Calculated properties

## H|Ge1Si1|F at −3% strain with 15×10¹² holes per cm²
VASP (PBE, rigid bands) results
Stark shift of the gap: 35 meV

## F|Si2Ge1|H at +1.2% strain with 15×10¹² electrons per cm²
Our DFT code (LDA, rigid bands) results
Stark shift of the gap: -62 meV

## CH3|Si4|H at −2% strain with 9×10¹² electrons per cm²
Our DFT code (LDA, rigid bands) results
Stark shift of the gap: -14 meV
capacitance-equivalent thickness: 1.74 nm

## CN/Si3/Br under 2% tensile strain with an electron density of 2.5×10¹³ cm⁻²
Our DFT code (LDA, charged gate) results
Stark shift of the gap: -51 meV